* ZnLiKS2 (space group I-4m2, tetragonal): HSE energy of formation -1.2 eV/atom
* ZnPb3S4 (space group P4/mmm, tetragonal): HSE (remark: doubtful: it includes the strain energy of another functional's geometry) energy of formation -0.5 eV/atom
* V2HfC2 (space group R-3m, rhombohedral): r²SCAN energy of formation -0.7 eV/atom
* NaCl-type HgSe, started as I4/mmm: RPA@r2SCAN energy of formation -0.1 eV/atom; vs experiment: HgSe (F-43m): formation enthalpy = -10.4 kcal/mol (298 K)